Computed values

We ran DFT-r2SCAN on Ba5V4O15 (space group P-3m1) and found that its conduction-band effective mass is 1.32 mₑ.